Calculated properties

compound, space group, method, shear modulus G [GPa], elastic modulus [GPa], Poisson ratio, crystal density [g/cm^3], bulk modulus B [GPa], universal anisotropy
Fe1 Pt1 Sb4, "P2/m, monoclinic", DFT (r2SCAN), 51.4, 130, 0.27, 9.15, 87.0, 3.1